Simulation summary

[r2SCAN] PdAl2 [I4/mmm]: average volume per atom = 15 Å^3/atom